Calculated properties

Compound, Symmetry, Case, Functional, Remark, Surface energy per unit area [J m⁻²]
CsLiTeCl₆(112̄0) surface, P312, 6.6-Å-thick slab, DFT (LDA), doubtful: it includes the strain energy of another functional's geometry, 0.34
ScSe2, C2/m, "(001) surface, 15.7 Å film", DFT-PBEsol, -, 0.39
Sc₂Ni₃Si(101̄0) surface, P6₃/mmc, 4.3-Å-thick slab, HSE12, doubtful: it includes the strain energy of another functional's geometry, 1.80
TiMoAl2, Imm2, "(010) surface, 6.3 Å film", DFT-PBEsol, -, 2.08
SrScAgTe₃(010) surface, P2₁/m, 8.5-Å-thick slab, PET-OMat-S (machine-learned potential), -, 0.40
RbMnP, P4/nmm, "(101) surface, 14.5 Å film", HSE12s, doubtful: it includes the strain energy of another functional's geometry, 0.45
Ba₃Ga₂(110) surface, C2/c, 6.1-Å-thick slab, DFT-r2SCAN, -, 0.34
MoIr₅Al₄(101) surface, P4/mmm, 8.6-Å-thick slab, DFT-HSE06, doubtful: it includes the strain energy of another functional's geometry, 3.06
TiTa₂Ru₅Al₂(101) surface, P4/mmm, 12.1-Å-thick slab, HISS, doubtful: it includes the strain energy of another functional's geometry, 3.44
Al₅PAsSb₃(010) surface, Imm2, 4.2-Å-thick slab, DFT-PBEsol, -, 0.59
Sc3Sb2S, P-3m1, "(11-20) surface, 3.9 Å film", HISS, doubtful: it includes the strain energy of another functional's geometry, 0.87
TiNb₄Mo₅(110) surface, P4/mmm, 4.5-Å-thick slab, DFT-HSE06, doubtful: it includes the strain energy of another functional's geometry, 2.79
Ba₂SrZn₂Ga₂(112̄0) surface, R3̄m, 11.2-Å-thick slab, DFT-HSE06, doubtful: it includes the strain energy of another functional's geometry, 0.60
CaIrO₃ (calcium iridate), R3̄, "(0001) slab, 19.4-Å-thick slab", MACE-MPA-0 (machine-learned potential), -, 0.65
V₄SiSb₂(101) surface, I4/mcm, 10.5-Å-thick slab, DFT-r2SCAN, -, 1.62
In4GaP3As2, Imm2, "(100) surface, 8.3 Å film", DFT-PBEsol, -, 0.61
Zn₂PAt(110) surface, I4̄2d, 8.5-Å-thick slab, mBEEF, doubtful: it includes the strain energy of another functional's geometry, 0.33
MgF2, Pbcn, "(010) surface, 8.3 Å film", DFT-HSE06, -, 0.75
Ta8Pt, Fmmm, "(001) surface, 20.5 Å film", EAM (force field), -, 2.05
CoAu₅(101) surface, P4/mmm, 11.1-Å-thick slab, DFT-PBEsol, -, 1.29
Mg₄In₃Ga₂(100) surface, C2/m, 9.2-Å-thick slab, DFT-r2SCAN, -, 0.60
Au2Cu3InSn6, P-3m1, "(10-10) surface, 11.2 Å film", WC, doubtful: it includes the strain energy of another functional's geometry, 0.66
LiCrGe₂O₆(010) surface, C2/c, 8.5-Å-thick slab, HSE12, doubtful: it includes the strain energy of another functional's geometry, 1.80
In₂AlN₂P(010) surface, Imm2, 10.0-Å-thick slab, DFT (LDA), doubtful: it includes the strain energy of another functional's geometry, 0.30